LAK with a full core hole on r²SCAN geometries run on amorphous InGaZnO4 of low density (5.24 g/cm³), O atom (neighbours Ga at 1.88 Å (which has 4 O), Zn at 2.01 Å (4 O), Zn at 2.02 Å (4 O), Zn at 2.14 Å (4 O)), defect-free, quenched sample 8, 1 eV broadening, energy scale calibrated to ZnO's measured peak (remark: such values missed their lab check; a learned potential made the glass) finished: onset of the O K-edge absorption (where the cross-section reaches 0.25 Mb) = 532.46 eV, centroid of the O K-edge absorption (over 528 to 548 eV) = 538.37 eV, peak energy of the O K-edge absorption (1st of 2 peaks) = 535.8 eV, peak energy of the O K-edge absorption (2nd of 2 peaks) = 545.1 eV
r²SCAN with a full core hole run on amorphous phase of In-Ga-Zn-O with 1:3:6 cation stoichiometry, mean spectrum of 8 random O atoms, defect-free quenched configuration #7, spectral broadening 1 eV, measured ZnO peak used as the energy calibration standard (remark: such values missed their lab check; a learned potential made the glass) finished: onset of the O K-edge absorption (where the cross-section reaches 0.25 Mb) = 531.91 eV, centroid of the O K-edge absorption (over 528 to 548 eV) = 538.62 eV, peak energy of the O K-edge absorption (the only peak) = 537.1 eV